DFT results

ωB97M-V/SMD//B3LYP-D4 predicts that aqueous-phase scission of the silicon–oxygen bond in Si(OSiH3)F2-OSiH3 (a molecular model for SiO2) by HCl (microsolvated by 3 additional H2O, c(preassociated etchant) = 1 mol/L, associative path) (remark: this method missed its lab check) has an electronic energy of the product complex relative to the separated reactants of 3.6 kJ/mol.